{"formula": "trigonal In2GaP3", "sg": "P3m1, no. 156", "xc": "LDA", "calculated band gap [eV]": 0.44}
{"formula": "rhombohedral LaBiO3", "sg": "R3c, no. 161", "case": "+2% uniaxial strain along [0001]", "xc": "SevenNet-l3i5+D3(BJ) (machine-learned potential)", "volume [Å³/atom]": 17.1}
{"formula": "Zr2CSn MAX phase", "sg": "P63/mmc, no. 194", "case": "+0.75% biaxial strain in the (0001) plane", "xc": "PBEsol", "volume [Å³/atom]": 17.8}
{"formula": "tetragonal BaCuIrAs2", "sg": "I-4m2, no. 119", "xc": "PBE", "density of states within about 0.4 eV of the Fermi level [states/eV per atom]": 0.667}
{"formula": "C", "case": "freestanding sheet, -1.5% biaxial strain in its plane", "xc": "PBEsol", "mean distance to the nearest neighbour [Å]": 1.399, "height between the outermost atoms [Å]": 0.000, "shortest distance from C to its first shell of neighbours [Å]": 1.399, "longest distance from C to its first shell of neighbours [Å]": 1.399}
{"formula": "27R-SiC", "case": "-1.5% uniaxial strain along [1-100]", "xc": "Tersoff (force field)", "energy relative to the unstrained cell [meV/atom]": 3.304, "uniaxial stress, positive in tension [GPa]": -6.814}
{"formula": "orthorhombic TiV2NbO8", "sg": "Cmm2, no. 35", "case": "-3% uniaxial strain along [001], other dimensions held", "xc": "PBEsol", "density of states within about 0.4 eV of the Fermi level [states/eV per atom]": 0.394, "spin polarisation near the Fermi level [%]": 72.37, "largest spin moment on one atom [μB]": 0.992, "energy relative to the unstrained cell [meV/atom]": 12.32, "uniaxial stress, positive in tension [GPa]": -12.79}
{"formula": "tetragonal Sr2TiSnO6", "sg": "P4/mmm, no. 123", "case": "at 4 GPa", "xc": "MACE-MPA-0 (machine-learned potential)", "volume [Å³/atom]": 12.7}
{"formula": "SnPtS4", "case": "freestanding sheet", "xc": "PBE", "lattice constant a [Å]": 3.638, "lattice constant b [Å]": 6.286, "mean distance to the nearest neighbour [Å]": 2.437, "height between the outermost atoms [Å]": 2.810}
{"formula": "GeS2", "case": "freestanding sheet", "xc": "PBE+SOC", "ionization potential [eV]": 5.59}
{"formula": "hexagonal ScRuGe", "sg": "P-62m, no. 189", "xc": "PBE", "calculated band gap [eV]": 0.00}
{"formula": "trigonal SiGe", "sg": "P3m1, no. 156", "case": "+2.4% biaxial strain in the (0001) plane", "xc": "LAK", "energy relative to the unstrained cell [meV/atom]": 15.51, "mean in-plane stress, positive in tension [GPa]": 4.465}
{"formula": "tetragonal YCoGa5", "sg": "P4/mmm, no. 123", "case": "at 1.5 GPa", "xc": "PBE", "lattice constant a [Å]": 4.204, "lattice constant c [Å]": 6.797, "density [g/cm³]": 6.861, "mean distance to the nearest neighbour [Å]": 2.609, "shortest distance from Co to its first shell of neighbours [Å]": 2.464, "longest distance from Co to its first shell of neighbours [Å]": 2.464, "expt.": "YCoGa5 (HoCoGa5 type, P4/mmm) at ambient pressure: a = 4.218, c = 6.805 Å"}
{"formula": "GaAlP2", "sg": "R3m", "case": "+3% uniaxial strain along [1-100]", "xc": "PBE", "mean transverse strain [%]": -0.662}
{"formula": "orthorhombic Ta2O5", "sg": "Pmmn, no. 59", "case": "-1.5% biaxial strain in the (100) plane", "xc": "PET-OMat-S+D3(BJ) (machine-learned potential)", "remark": "doubtful", "energy relative to the unstrained cell [meV/atom]": 9.573, "mean in-plane stress, positive in tension [GPa]": -7.473}
{"formula": "delafossite ScCuO2", "sg": "R-3m", "case": "+2.4% uniaxial strain along [0001], other dimensions held", "xc": "PBEsol", "mean distance to the nearest neighbour [Å]": 1.919, "shortest distance from Sc to its first shell of neighbours [Å]": 2.128, "longest distance from Sc to its first shell of neighbours [Å]": 2.128}
{"formula": "trigonal WNbAl10", "sg": "P312, no. 149", "case": "-1% uniaxial strain along [0001]", "xc": "PBEsol", "volume [Å³/atom]": 15.5}
{"formula": "cubic CaH2", "sg": "Fm-3m, no. 225", "xc": "TASK", "calculated band gap [eV]": 1.90}
{"formula": "tetragonal Ge2SiC", "sg": "P-4m2, no. 115", "case": "+2% biaxial strain in the (001) plane", "xc": "GFN1-xTB (tight binding)", "volume [Å³/atom]": 18.4}
{"formula": "orthorhombic YSc2AlN4", "sg": "Cmme, no. 67", "xc": "vdW-DF-cx", "remark": "doubtful: it includes the strain energy of another functional's geometry", "energy relative to the I4/mmm order [meV/atom]": 25.47}
{"formula": "monoclinic Zn2Al3", "sg": "C2/m, no. 12", "case": "+2% biaxial strain in the (100) plane", "xc": "PBE", "density of states within about 0.2 eV of the Fermi level [states/eV per atom]": 0.355}
{"formula": "rhombohedral IrCo3Si8", "sg": "R-3m, no. 166", "case": "at 4 GPa", "xc": "PET-MAD-S 1.6 (machine-learned potential)", "volume [Å³/atom]": 12.9}
{"formula": "monoclinic YBiH2O4", "sg": "Pm, no. 6", "xc": "MACE-MPA-0 (machine-learned potential)", "bulk modulus [GPa]": 91}
{"formula": "tetragonal HfSnSi2O8", "sg": "I-4m2, no. 119", "case": "-1.5% uniaxial strain along [001]", "xc": "MACE-MPA-0 (machine-learned potential)", "energy relative to the unstrained cell [meV/atom]": 2.787, "uniaxial stress, positive in tension [GPa]": -5.452}